Computed values

According to r²SCAN, CaMg₇ (Fm3̄m) has a calculated band gap of 0.00 eV.
At the r2SCAN+rVV10 level, NbS₂BrCl (P1̄) shows a gap slope with pressure of -44.3 meV/GPa, a calculated gap slope with log volume of 1.04 eV, a calculated least direct gap slope with log volume of 0.98 eV and a hydrostatic bulk modulus of 23.5 GPa.
According to r2SCAN+rVV10, AgCrP₂Se₆ (C2) has a mean spins with what they induce (Cr) of 3 μB.
According to r²SCAN, Ag₂Zn₉Ga (P4/mmm) has a width of hyperbolic range of 0.00 eV and a mean interband ε2 from 800 to 2500 nm of 62.